Relaxed structures from a DFT study of Mg on In's site at the In core of the 90° Shockley partial in InP (F-43m)

They can include metastable forms and reference structures, such as a clean host or a free molecule. Learned potentials proposed many of the starting structures, and made any amorphous part.

The defect in the dipole's cell (In287MgP288, charge -1), relaxed in r2SCAN:
576
Lattice="20.4103 -20.5032 0.021 22.9027 20.5032 -0.0398 0 0 16.707" pbc="T T T"
P 11.418 -10.664 0.022
P 21.137 -7.262 0.002
P 28.302 -7.269 0.001
In 8.952 -6.36 0.015
In 23.547 -6.399 0
In 30.702 -6.436 0.023
P 30.78 -3.867 0.01
P 37.691 -3.932 0
P 8.853 -3.808 0.013
P 23.695 -3.837 -0.005
In 3.965 -2.975 0.005
In 18.928 -2.978 -0.004
In 1.107 0.427 0.002
In 8.19 0.414 0.031
P 36.876 2.937 -0.007
P 22.072 2.992 -0.012
In 17.348 3.883 0.011
In 24.485 3.866 -0.013
P 17.437 6.436 -0.001
P 24.599 6.421 -0.006
P 31.884 6.363 0.039
In 19.819 7.275 -0.005
In 27.018 7.268 0
In 34.307 7.257 -0.007
P 12.644 9.789 -0.01
P 19.842 9.83 0.004
P 27.054 9.829 -0.006
In 15.037 10.617 0.028
In 22.233 10.691 -0.009
In 29.472 10.689 0.008
P 29.441 13.25 -0.015
P 22.183 13.25 -0.015
In 17.389 14.02 -0.004
In 24.587 14.106 -0.021
In 19.636 17.492 -0.031
P 3.529 -0.439 0.065
In 31.866 3.784 0.113
P 15.004 13.171 0.088
In 14.576 0.642 0.205
In 33.182 -3.091 0.288
P 33.931 -0.618 0.902
In 12.074 0.606 1.45
P 36.003 -0.63 1.743
P 12.756 -3.714 1.928
In 12.675 -6.289 2.029
P 30.052 -0.498 2.007
In 25.387 0.447 1.991
In 40.845 0.448 2.039
P 11.429 3.046 2
In 6.757 3.895 2.028
In 13.806 3.93 2.024
In 9.074 7.27 2.017
In 23.223 17.511 2.049
P 22.837 20.057 2.046
P 17.621 -17.507 2.089
In 20.035 -16.648 2.093
P 19.912 -14.094 2.091
P 27.084 -14.06 2.065
In 15.031 -13.263 2.097
In 22.322 -13.242 2.089
P 15.037 -10.684 2.093
P 22.286 -10.685 2.087
P 29.447 -10.686 2.076
In 31.857 -9.904 2.087
In 10.216 -9.756 2.115
In 17.465 -9.821 2.094
In 24.687 -9.824 2.086
P 31.841 -7.362 2.095
P 17.518 -7.256 2.098
P 24.72 -7.267 2.085
P 10.233 -7.172 2.102
In 19.944 -6.401 2.091
In 27.12 -6.425 2.084
P 27.226 -3.864 2.076
P 5.223 -3.813 2.105
P 20.099 -3.842 2.095
In 36.512 -3.145 2.102
In 22.522 -2.965 2.079
In 29.622 -3.041 2.094
In 7.649 -2.908 2.138
In 15.283 -2.921 2.057
P 15.911 -0.443 2.121
P 22.948 -0.425 2.057
In 4.785 0.432 2.129
In 18.28 0.429 2.11
P 4.389 2.978 2.071
P 18.519 2.983 2.089
P 25.711 2.994 2.062
In 35.544 3.723 2.08
In 28.163 3.827 2.072
In 20.902 3.853 2.086
P 35.508 6.32 2.068
P 21.005 6.411 2.085
P 28.244 6.394 2.082
P 13.834 6.472 2.075
In 30.676 7.244 2.132
In 16.238 7.251 2.085
In 23.401 7.28 2.085
P 16.242 9.803 2.114
P 23.437 9.84 2.083
P 30.707 9.824 2.096
In 18.63 10.655 2.092
In 25.846 10.7 2.082
P 18.584 13.211 2.095
P 25.812 13.261 2.072
In 20.968 14.083 2.076
In 28.229 14.131 2.076
P 20.836 16.64 2.058
In 34.223 -6.546 2.222
P 7.237 -0.373 2.249
P 33.034 2.885 2.251
P 34.164 -4.004 2.41
In 32.353 0.416 2.652
P 12.321 -0.411 3.852
In 28.831 0.429 4.039
In 37.082 0.426 3.992
In 11.652 -2.872 4.088
P 26.447 -0.438 4.13
P 39.56 -0.439 4.056
In 1.133 0.433 4.15
P 14.92 2.977 4.123
P 36.847 2.97 4.149
P 7.875 3.107 4.139
In 39.287 3.84 4.13
In 10.273 3.935 4.094
P 10.255 6.48 4.117
P 24.436 16.649 4.142
In 19.635 17.524 4.133
P 21.225 -17.519 4.18
In 23.628 -16.661 4.182
P 16.275 -14.104 4.179
P 23.506 -14.107 4.178
In 25.905 -13.254 4.17
In 18.698 -13.247 4.178
P 11.422 -10.676 4.195
P 18.677 -10.687 4.176
P 25.852 -10.7 4.174
In 28.252 -9.878 4.167
In 13.836 -9.762 4.172
In 21.092 -9.831 4.175
P 21.14 -7.272 4.174
P 28.247 -7.333 4.174
P 13.862 -7.18 4.151
In 30.659 -6.596 4.188
In 16.314 -6.362 4.183
In 23.545 -6.403 4.171
In 9.033 -6.229 4.193
P 30.64 -4.07 4.167
P 37.701 -3.907 4.204
P 16.434 -3.802 4.189
P 23.686 -3.846 4.166
P 9.069 -3.625 4.197
In 3.939 -2.987 4.183
In 18.9 -2.962 4.178
In 26.09 -2.986 4.162
P 3.536 -0.446 4.172
P 19.368 -0.434 4.237
In 14.719 0.407 4.194
In 21.794 0.438 4.178
P 29.359 2.949 4.183
P 22.095 2.988 4.169
In 17.308 3.825 4.162
In 24.507 3.858 4.157
P 17.404 6.387 4.178
P 24.618 6.421 4.165
P 31.88 6.354 4.244
In 19.797 7.243 4.172
In 34.31 7.241 4.164
In 12.655 7.281 4.161
In 27.034 7.283 4.167
P 12.637 9.825 4.175
P 19.826 9.802 4.177
P 27.081 9.852 4.165
In 15.047 10.605 4.209
In 22.219 10.674 4.171
In 29.502 10.738 4.175
P 22.173 13.233 4.164
P 29.511 13.318 4.159
In 17.391 14.038 4.189
In 24.575 14.093 4.157
In 31.85 3.775 4.333
P 15.024 13.149 4.265
In 8.366 0.59 4.377
In 32.926 -3.128 4.489
P 32.254 -0.636 5.128
In 10.851 0.593 5.653
P 30.175 -0.63 5.95
P 36.12 -0.503 6.137
In 40.816 0.432 6.146
In 29.582 -3.125 6.24
In 25.361 0.461 6.247
P 11.427 3.043 6.17
In 13.821 3.854 6.223
In 28.131 3.857 6.246
P 13.829 6.413 6.238
In 9.069 7.27 6.219
P 25.803 13.243 6.244
In 20.968 14.09 6.249
In 28.217 14.109 6.24
P 20.831 16.651 6.225
In 23.22 17.522 6.227
P 22.845 20.072 6.191
P 17.597 -17.518 6.261
In 20.017 -16.662 6.266
P 19.901 -14.104 6.269
P 27.081 -14.067 6.273
In 22.312 -13.252 6.267
In 15.072 -13.22 6.268
P 15.053 -10.654 6.256
P 22.276 -10.693 6.267
P 29.447 -10.683 6.26
In 31.853 -9.884 6.289
In 10.219 -9.76 6.281
In 17.481 -9.814 6.263
In 24.677 -9.832 6.259
P 17.532 -7.256 6.256
P 24.705 -7.276 6.263
P 31.842 -7.34 6.3
P 10.233 -7.176 6.278
In 27.108 -6.453 6.265
In 19.955 -6.402 6.262
In 12.674 -6.293 6.264
P 27.19 -3.897 6.262
P 5.202 -3.842 6.262
P 20.107 -3.848 6.255
P 12.745 -3.712 6.27
In 36.504 -3.053 6.277
In 22.528 -2.975 6.258
In 7.615 -2.916 6.263
In 15.253 -2.906 6.3
P 6.992 -0.43 6.311
P 22.958 -0.438 6.264
In 4.624 0.425 6.295
In 18.121 0.433 6.309
P 4.381 2.983 6.256
P 18.485 2.978 6.257
P 25.696 3.005 6.256
In 20.888 3.838 6.25
In 35.636 3.846 6.279
In 6.76 3.885 6.255
P 20.999 6.4 6.259
P 28.235 6.417 6.263
P 35.556 6.406 6.254
In 16.225 7.235 6.271
In 23.399 7.265 6.252
In 30.664 7.271 6.307
P 16.238 9.789 6.298
P 23.433 9.827 6.256
P 30.703 9.843 6.271
In 18.629 10.641 6.266
In 25.843 10.683 6.253
P 18.591 13.195 6.267
In 34.234 -6.537 6.368
P 15.661 -0.373 6.418
P 33.218 2.941 6.432
P 34.188 -3.99 6.486
In 33.842 0.464 6.823
P 10.577 -0.43 8.031
In 29.129 0.436 8.193
In 37.358 0.403 8.17
In 25.897 -13.205 8.347
P 25.871 -10.654 8.349
In 28.278 -9.826 8.347
P 13.895 -7.228 8.328
In 16.337 -6.394 8.349
P 16.487 -3.844 8.344
In 26.101 -2.961 8.344
In 11.275 -2.894 8.262
P 19.366 -0.451 8.346
P 39.743 -0.455 8.28
P 26.645 -0.432 8.262
In 21.767 0.442 8.33
P 36.876 2.936 8.346
P 7.931 2.983 8.321
P 22.077 2.99 8.343
P 29.393 2.978 8.313
P 14.998 3.108 8.331
In 10.298 3.89 8.279
In 24.489 3.866 8.341
In 39.29 3.854 8.324
P 10.252 6.44 8.301
P 24.6 6.421 8.348
In 12.658 7.238 8.334
In 34.307 7.256 8.347
P 12.645 9.786 8.34
P 27.054 9.829 8.348
In 22.233 10.69 8.345
P 22.182 13.249 8.339
P 29.441 13.25 8.338
In 24.586 14.105 8.332
P 24.453 16.661 8.314
In 19.636 17.491 8.322
P 21.214 -17.522 8.356
In 23.615 -16.659 8.36
P 16.279 -14.091 8.361
P 23.51 -14.099 8.356
In 18.702 -13.237 8.36
P 11.418 -10.665 8.376
P 18.675 -10.677 8.358
In 13.844 -9.795 8.352
In 21.091 -9.823 8.356
P 21.137 -7.263 8.356
P 28.301 -7.268 8.355
In 8.953 -6.36 8.369
In 23.547 -6.399 8.354
In 30.7 -6.435 8.377
P 30.779 -3.865 8.363
P 37.691 -3.933 8.353
P 8.854 -3.807 8.367
P 23.695 -3.838 8.35
In 3.963 -2.977 8.359
In 18.93 -2.982 8.351
P 3.526 -0.441 8.415
In 1.105 0.427 8.353
In 8.186 0.408 8.385
In 17.373 3.894 8.353
P 17.437 6.44 8.361
P 31.884 6.363 8.393
In 19.825 7.276 8.351
In 27.018 7.268 8.354
P 19.839 9.83 8.358
In 15.039 10.616 8.388
In 29.473 10.689 8.361
P 15.003 13.169 8.442
In 17.388 14.019 8.351
In 31.867 3.784 8.467
In 33.182 -3.091 8.642
In 14.545 0.597 8.554
P 33.931 -0.618 9.256
In 12.054 0.607 9.826
P 36.003 -0.63 10.097
P 12.755 -3.714 10.283
In 25.387 0.447 10.345
P 17.621 -17.507 10.442
In 20.035 -16.648 10.447
P 19.912 -14.095 10.446
P 27.083 -14.063 10.419
In 22.322 -13.243 10.444
P 15.037 -10.685 10.447
P 22.286 -10.685 10.441
P 29.447 -10.685 10.43
In 31.858 -9.905 10.443
In 17.465 -9.822 10.448
In 24.687 -9.824 10.443
P 31.841 -7.363 10.445
P 24.72 -7.268 10.44
In 19.944 -6.402 10.446
In 27.12 -6.425 10.439
In 12.675 -6.288 10.383
P 27.226 -3.865 10.43
In 22.522 -2.965 10.434
In 29.622 -3.041 10.448
In 15.284 -2.923 10.41
P 30.052 -0.498 10.361
P 22.949 -0.426 10.413
In 40.845 0.448 10.392
P 4.388 2.977 10.421
P 11.425 3.047 10.368
P 18.511 2.985 10.44
P 25.711 2.994 10.417
In 35.544 3.723 10.434
In 28.162 3.827 10.427
In 6.758 3.891 10.388
In 13.805 3.924 10.422
In 20.897 3.852 10.436
P 35.508 6.32 10.422
P 21.004 6.41 10.441
P 28.244 6.394 10.436
P 13.833 6.468 10.441
In 9.072 7.271 10.39
In 23.4 7.279 10.439
P 23.436 9.839 10.436
P 30.707 9.824 10.45
In 18.629 10.654 10.45
In 25.845 10.699 10.435
P 18.583 13.21 10.449
P 25.811 13.26 10.425
In 20.968 14.082 10.43
In 28.228 14.13 10.43
P 20.835 16.64 10.411
In 23.223 17.51 10.402
P 22.837 20.057 10.399
In 15.031 -13.263 10.451
In 10.216 -9.756 10.469
P 17.518 -7.257 10.453
P 10.233 -7.172 10.456
P 5.221 -3.815 10.459
P 20.099 -3.842 10.451
In 36.512 -3.145 10.456
In 7.646 -2.91 10.492
P 15.907 -0.445 10.47
In 4.779 0.431 10.48
In 18.274 0.431 10.46
In 16.236 7.249 10.456
In 30.676 7.244 10.486
P 16.242 9.801 10.472
In 34.223 -6.547 10.577
P 7.227 -0.377 10.598
P 33.034 2.885 10.605
P 34.164 -4.005 10.763
In 32.353 0.416 11.006
P 12.324 -0.406 12.214
In 37.083 0.426 12.346
In 11.65 -2.861 12.442
P 39.561 -0.438 12.41
In 28.83 0.429 12.393
P 21.226 -17.519 12.533
In 23.63 -16.662 12.536
P 16.276 -14.104 12.533
P 23.507 -14.108 12.532
In 25.907 -13.257 12.527
In 18.698 -13.246 12.532
P 11.422 -10.676 12.548
P 18.677 -10.687 12.531
P 25.855 -10.702 12.528
In 28.254 -9.879 12.524
In 13.835 -9.761 12.525
In 21.092 -9.831 12.53
P 21.14 -7.272 12.528
P 28.248 -7.334 12.528
P 13.862 -7.179 12.505
In 30.66 -6.598 12.542
In 16.313 -6.358 12.537
In 23.545 -6.403 12.525
In 9.032 -6.227 12.547
P 30.64 -4.071 12.52
P 16.432 -3.799 12.544
P 23.686 -3.846 12.521
In 3.938 -2.988 12.538
In 18.897 -2.957 12.531
In 26.09 -2.986 12.516
P 3.536 -0.446 12.527
P 26.447 -0.439 12.484
In 1.134 0.433 12.504
In 14.722 0.447 12.537
In 21.787 0.439 12.531
P 29.358 2.949 12.538
P 14.898 2.99 12.495
P 22.087 2.99 12.521
P 36.848 2.97 12.503
P 7.874 3.095 12.49
In 17.271 3.813 12.513
In 39.288 3.84 12.484
In 10.277 3.921 12.495
In 24.501 3.857 12.509
P 17.402 6.381 12.541
P 24.616 6.42 12.519
P 10.264 6.473 12.472
In 19.788 7.24 12.529
In 34.31 7.241 12.517
In 27.033 7.283 12.52
P 12.637 9.824 12.525
P 19.827 9.801 12.532
P 27.081 9.852 12.519
In 22.218 10.673 12.525
In 29.502 10.738 12.529
P 22.173 13.233 12.517
P 29.51 13.318 12.512
In 17.391 14.038 12.543
In 24.575 14.093 12.511
P 24.436 16.649 12.495
In 19.636 17.524 12.487
P 37.702 -3.906 12.558
P 9.068 -3.624 12.551
P 19.361 -0.429 12.589
P 31.88 6.354 12.597
In 12.671 7.275 12.554
In 15.045 10.604 12.57
P 15.025 13.149 12.618
In 8.37 0.573 12.723
In 31.85 3.775 12.687
In 32.927 -3.128 12.842
P 32.254 -0.637 13.482
In 10.845 0.618 14.009
P 30.175 -0.632 14.303
P 36.12 -0.503 14.491
In 40.817 0.432 14.5
P 11.472 3.027 14.518
P 22.847 20.073 14.546
P 17.598 -17.518 14.615
In 20.019 -16.662 14.62
P 19.902 -14.104 14.623
P 27.086 -14.072 14.626
In 22.314 -13.253 14.621
In 15.073 -13.219 14.622
P 15.053 -10.654 14.609
P 22.277 -10.693 14.62
P 29.451 -10.687 14.614
In 31.857 -9.886 14.642
In 10.218 -9.759 14.635
In 17.481 -9.811 14.617
In 24.678 -9.833 14.612
P 17.531 -7.254 14.61
P 24.706 -7.277 14.617
P 10.233 -7.175 14.631
In 27.109 -6.453 14.619
In 19.954 -6.4 14.615
In 12.674 -6.288 14.616
P 27.19 -3.898 14.615
P 5.202 -3.843 14.616
P 20.105 -3.846 14.608
P 12.744 -3.709 14.622
In 29.583 -3.127 14.593
In 36.505 -3.052 14.63
In 22.527 -2.974 14.611
In 7.615 -2.913 14.617
P 22.954 -0.436 14.616
In 4.626 0.425 14.65
In 25.358 0.461 14.6
P 4.381 2.982 14.61
P 18.473 2.985 14.611
P 25.692 3.005 14.608
In 20.874 3.837 14.603
In 35.637 3.846 14.633
In 6.764 3.877 14.606
Mg 13.824 3.852 14.576
In 28.128 3.857 14.599
P 13.833 6.374 14.593
P 20.998 6.399 14.612
P 28.234 6.417 14.617
P 35.557 6.406 14.608
In 16.192 7.233 14.626
In 9.079 7.263 14.574
In 23.396 7.264 14.605
P 23.433 9.826 14.61
P 30.703 9.843 14.624
In 18.63 10.643 14.62
In 25.842 10.683 14.606
P 18.593 13.198 14.62
P 25.802 13.243 14.597
In 20.97 14.092 14.602
In 28.217 14.109 14.594
P 20.833 16.653 14.579
In 23.221 17.523 14.58
P 31.842 -7.341 14.654
In 34.234 -6.536 14.722
In 15.25 -2.891 14.652
P 6.991 -0.43 14.667
In 18.11 0.443 14.661
In 30.664 7.271 14.661
P 16.245 9.791 14.652
P 34.189 -3.989 14.84
P 15.653 -0.362 14.766
P 33.218 2.941 14.786
In 33.842 0.464 15.177
P 10.578 -0.432 16.381
In 29.128 0.436 16.546
In 37.358 0.403 16.523
In 11.273 -2.892 16.612
P 39.743 -0.454 16.633
P 26.644 -0.432 16.614
In 10.312 3.871 16.586
In 12.673 7.238 16.648
P 21.216 -17.521 16.71
In 23.617 -16.66 16.713
P 16.279 -14.09 16.714
P 23.511 -14.1 16.709
In 18.702 -13.237 16.713
In 25.9 -13.208 16.696
P 18.675 -10.676 16.711
P 25.873 -10.656 16.702
In 13.844 -9.793 16.705
In 21.091 -9.823 16.708
In 28.281 -9.827 16.698
P 13.895 -7.226 16.68
In 16.336 -6.388 16.702
P 16.485 -3.838 16.695
In 26.101 -2.96 16.697
P 19.362 -0.447 16.697
In 21.763 0.444 16.683
P 7.933 2.985 16.679
P 29.393 2.978 16.665
P 14.987 3.13 16.666
In 39.291 3.854 16.678
P 10.263 6.429 16.652
P 24.454 16.662 16.668
